r2SCAN+rVV10 predicts that the reaction NH3(g) → NH2* + H* (dissociative adsorption; NH2 goes to the Ga atom and H to the As atom) at two bonded surface atoms (bare Ga and bare As) on GaAs(110) surface without adsorbates (in-plane supercell area 1.35 nm²) has a length of the new N-Ga bond in the product of 1.85 Å and a length of the new H-As bond in the product of 1.51 Å.